Ru(CO)₅ → SiCl₄ → H₂ thermal ALD cycle for RuSi on the Ru/Si-terminated RuSi(110) substrate (CsCl structure type), doses: 10 Pa for 2 s then 100 Pa for 10 s then 100 Pa for 10 s, with 5 s purges by a mean-field microkinetic model on rev-vdW-DF2 (worse than guessing on published processes) (remark: this model missed its lab check; growth from the precursor alone may be false; the model has no sink for the precursor's carbon, so any that stays limits growth; unlimited, CVD-like growth from an endless supply of gas, off the film's composition, with solid C favoured) → net number of Ru atoms deposited per unit area per cycle at 100 °C 1.5 atoms/nm², net number of Si atoms deposited per unit area per cycle at 100 °C 0.22 atoms/nm², net number of Ru atoms deposited per unit area per cycle at 200 °C 260 atoms/nm², net number of Si atoms deposited per unit area per cycle at 200 °C 1.1 atoms/nm², net number of Ru atoms deposited per unit area per cycle at 400 °C 130000 atoms/nm², net number of Si atoms deposited per unit area per cycle at 400 °C 1.0 atoms/nm²
otherwise H-covered Si(001)-2×1, reaction SnH3* + H* → SnH2* + H2(g) (elimination from an adsorbed fragment; the group's H leaves with the other site's H) at the two atoms of one dimer (Ge-SnH3 and Ge-H), 2.36 nm² cell by r²SCAN+rVV10 (remark: so low a frequency is only rough) → lower limit of the transition-state imaginary vibrational frequency 76 cm⁻¹
monoclinic (P21/c) ZrO2 with Ta on 6.25% of the cation sites and N on 3.12% of the anion sites, stress-free, one quasi-random Zr30Ta2O62N2 cell by r²SCAN+rVV10 (remark: not checked against measurements) → ε∞ (mean) 5.05
4H-SiC, vacancy on the C sublattice paired with a F-on-C substitution, 4H polytype, charge 0, spin 1/2, on the quasi-cubic site of C and the quasi-cubic site of C, about C1 symmetry, nucleus: Si with 3 C at 1.83 to 1.86 Å, with the most spin by r²SCAN on HSE06 geometries → Voronoi atomic spin population ρ 0.443 electrons
gas-phase DEA channel CuCl(OH) + e⁻ → CuCl + OH⁻ by CCSD(T)//ωB97X-D3(BJ) (remark: not checked against measurements) → thermochemical threshold Eth(0 K) 0.70 eV
loss of one H atom from adsorbed CH₃CHCH₂ to the Mo(321) surface, leaving CH₂CHCH₂* and H* by r²SCAN+rVV10//rev-vdW-DF2 (remark: not checked against measurements) → reaction energy with each species adsorbed separately -0.90 eV
GaCl⁻ formation by electron attachment to gas-phase GaClBr with loss of a neutral bromine atom by r²SCAN-D4//ωB97X-D3(BJ) (remark: not checked against measurements) → thermochemical threshold Eth(0 K) 1.42 eV
elementary step Ni(PF₃)* + * → Ni* + PF₃* on NiSi(111) (Ni/Si termination) by harmonic transition-state theory on rev-vdW-DF2 (remark: this method missed its lab check on barriers) → log10(kf/s⁻¹) at 200 °C 2.6, log10(kf/s⁻¹) at 300 °C 4.3, log10(kf/s⁻¹) at 400 °C 5.6, base-10 logarithm of the per-site reverse rate constant in s⁻¹ at 300 °C and unit coverages 11.5
lead-doped tetragonal HfO₂ (space group P42/nmc) with Pb on 3.12% of its cation sites and compensating vacancies on 1.56% of its O sites, stress-free, one quasi-random Hf31PbO63 cell by r²SCAN+rVV10 (remark: not checked against measurements; the tetragonal cell is distorted, and is tetragonal only on average) → pseudocubic short-axis length 5.077 Å, intermediate axis length of the pseudocubic unit cell 5.089 Å, longest pseudocubic axis 5.150 Å
Al substituting for Co at the coincidence interface of Si-terminated CoSi2(111) with Ta-terminated WC-type TaN(0001), one solute atom per 0.86 nm², matched at 7:12 surface cells, rotated by 10.9°, TaN strained by -2.2% and -2.2% by r²SCAN (remark: not checked against measurements; an idealized interface, with no sites tried inside the TaN) → lowest segregation energy, referenced to a substitutional site in bulk CoSi₂ (negative values favour segregation) -1.02 eV
gas-phase reaction ZnMe(iPr) → ZnHMe + propene by ωB97M-V//PBE0-D3(BJ) (remark: not checked against measurements) → ΔH^‡(298 K), single step 192.1 kJ mol⁻¹, GTS − G_reactants at 298 K and 1 bar, single step 192 kJ mol⁻¹, GTS − G_reactants at 500 K and 1 bar, single step 191 kJ mol⁻¹, GTS − G_reactants at 700 K and 1 bar, single step 191 kJ mol⁻¹
bare W(110), reaction HfCpCl3 → C5H4Cl3Hf* + H* (by C-H scission; HfCpCl3 = trichloro(cyclopentadienyl)hafnium), 1.13 nm² cell, gas at 10 Pa by transition-state theory on r²SCAN+rVV10 (remark: this method missed its lab check on sticking probabilities; a lower path may exist; with estimated vibrations) → common logarithm of the rate coefficient for the reverse process (per second) at 250 °C 1.5, log10 of the reaction probability per surface collision at 250 °C 0.0
gas-phase dissociative ionization e⁻ + GeMeI2 → GeI2 + CH3⁺ + 2 e⁻ by B2GP-PLYP-D3(BJ)//ωB97X-D3(BJ) (remark: not checked against measurements) → thermochemical threshold Eth(0 K) 11.17 eV
the reaction Al(C2H5)3Cl* → Al(C2H5)2Cl* + C2H5* on Al/Ni-terminated NiAl(110) by RPBE//rev-vdW-DF2 → activation energy from the adsorbed reactant 0.38 eV
Al/Co-terminated CoAl(110) with one Co atom 0.2 Å below the surface replaced by Mo by r²SCAN+rVV10 on rescaled rev-vdW-DF2 geometries (remark: the same calculation in rev-vdW-DF2 missed its lab check on pure metals; the slab may have a lower magnetic state) → reaction energy for substituting Mo for Co, consuming solid Mo and forming ferromagnetic solid Co 1.46 eV, E_segr from a like site at 4.1 Å depth to this site (negative if exothermic) -1.08 eV
clean (0001)-oriented α-Al₂O₃ surface, C atom (in C2F3O2; bonded to 3 F and C) of reacted CF3COOH (split into C2F3O2 (on Al) and H (on O)), coverage 0.73 per nm² by PBEsol ΔSCF on r²SCAN+rVV10 geometries (remark: not checked against measurements; other products may be lower; less sure, as electrons probably drifted into a level that the hole pulls down) → C 1s XPS chemical shift referenced to the C atom bonded to C and 3 F in the free CF₃COOH molecule -1.16 eV
Co atom dissolved interstitially in amorphous GeSe₂, mean over cells' lowest sites by HSE06 on r²SCAN geometries (remark: not checked against measurements; a learned potential made the glass; an electronic state is unsure; the guest binds to a flaw of the glass in some cells; charge or spin leaves the guest in some cells; this method may prefer other sites) → (0/1-) thermodynamic transition level above the valence band edge 1.44 eV
organosilicate glass (SiCOH) with one methyl group to three Si (modelled as Si30C10O55H30), one He atom, at one cell's lowest site, centred 2.74 Å from the nearest atom of the undisturbed glass, closest contact He to H 2.76 Å, at rest by r²SCAN+rVV10 (remark: the glass is a bond-switching model) → He Bader charge -0.01 e, maximum displacement d_max of any glass atom 0.04 Å, E_strain (glass) 0.00 eV
amorphous Ga₂O₃, Ga atom (bonded to 4 O at 1.83 to 1.91 Å), defect-free, quenched sample 2 by LAK on r²SCAN geometries (remark: such values missed their lab check; a learned potential made the glass) → C_Q (e²qQ/h) of ⁷¹Ga 16.2 MHz
Si(CH₃)₂(OC(CH₃)(CHC(CH₃)(O)))* on Ir(111) by optB88-vdW//rev-vdW-DF2 (remark: the same calculation in rev-vdW-DF2 missed its lab check) → formation energy w.r.t. CH₄(g) + H₂O(g) + SiH₄(g) + H₂(g) 2.34 eV
a-HfSiO₄, one H2O molecule, at one cell's lowest site, centred 2.52 Å from the nearest atom of the undisturbed glass, closest contact H to O 2.16 Å by PBE0-D3(BJ) on r²SCAN+rVV10 geometries (remark: not checked against measurements; a learned potential made the glass; for the intact gas, which may also react with the glass) → dissolution energy (referenced to the free gas, negative if favorable) -1.26 eV
β-Si₃N₄, O-on-N substitution paired with a Ge-on-Si substitution, charge 0, spin 1/2, on the N site with 3 Si at a mean 1.73 Å, about Cs symmetry, nucleus: N with 3 Si at 1.74 Å, 3.76 Å from the atom with the most spin by DD-PBE0 on HSE06 geometries (remark: this charge is never the stable one) → isotropic part of the nitrogen-14 hyperfine tensor 1.34 MHz, dipolar hyperfine coupling T of ¹⁴N (A∥ = A_iso + 2T) 0.71 MHz, ¹⁴N quadrupole coupling constant e²qQ/h -2.39 MHz, Voronoi atomic spin population ρ 0.021 electrons
gaseous TeH(NCO), name: hydrido(isocyanato)tellurium by ωB97M-V without VV10//ωB97X-D3(BJ) (remark: not checked against measurements) → mean electronic polarisability at zero frequency 9.22 Å^3
YAl3N4 (space group Cm), W on Y's site, an ordered alloy, with the pure elements as reservoirs by rev-vdW-DF2 with HSE06 band edges (remark: not checked against measurements) → defect formation energy E^f for a mid-gap Fermi level 2.24 eV, lowest-formation-energy charge state at midgap 2 e
SiMe3(NMe2) adsorbed on amorphous InGaZnO4 with 6.9 OH per nm², coverage 0.86 per nm², intact by HSE06-D3//r²SCAN+rVV10 (remark: not checked against measurements; one small patch, and a learned potential made the glass; the surface is metastable, as it has a lower form) → Ead (negative values indicate attraction to the surface) -1.07 eV
rock-salt ZrC (space group Fm-3m), r2SCAN structure by r²SCAN → average carrier speed at the Fermi level 6.89 ×10⁵ m/s
cubic BN, Ga-on-B substitution, neutral, 1e20 defects/cm³ by r²SCAN + T-matrix and Boltzmann transport (remark: this method missed its lab check) → κL (300 K, defect mass perturbation only) 359 W/(m K), κL (300 K, defect IFC perturbation only) 550 W/(m K)
InCl₃ on hydroxylated monoclinic HfO₂(1̄11) with 2.3 terminal and 2.3 bridging OH per nm², coverage 0.76 per nm², intact by HSE06-D3//r²SCAN+rVV10 (remark: not checked against measurements; counts from the monomer, though the vapour can be largely dimers) → Ead (negative values indicate attraction to the surface) -2.94 eV
the (22-45) twin boundary in WC-type TaN by r²SCAN (remark: a lower structure may exist) → shortest N-N distance 2.65 Å, shortest nitrogen-tantalum distance 2.01 Å, shortest Ta-Ta distance 2.71 Å
otherwise H-passivated Si(001)-2×1 surface, reaction Si2H5* + H* → SiH2* + SiH4(g) (elimination from an adsorbed fragment; the group's SiH3 leaves with the other site's H, and its Si atom bonds to that site) at the two atoms of one dimer (Si-Si2H5 and Si-H), 2.36 nm² cell by HSE06-D3(BJ)//r²SCAN+rVV10 with a CCSD(T) cluster correction (remark: not checked against measurements) → reaction energy to the separated products 1.44 eV, reaction energy to the adsorbed products, before desorption 1.14 eV, E_des of the gaseous product 0.30 eV
reaction TiCpCl3(g) + 5/2 [AlI3]2(g) + 15/2 H2(g) → Al3Ti(s) + AlCp(g) + AlCl3(g) + 15 HI(g) by ωB97M-V with measured sublimation enthalpies and rev-vdW-DF2's formation energy of the solid (remark: this method missed its lab check) → heat of reaction at 298 K (ΔH) 16.43 eV
5-layer stack of MoS2 in AbA BaB AcA CaC AcA stacking, sites lettered from the bottom, anions in capitals by optB86b-vdW (remark: not checked against measurements) → energy of the valence band top measured from the vacuum level above -5.532 eV, EC − E_vac,top -4.562 eV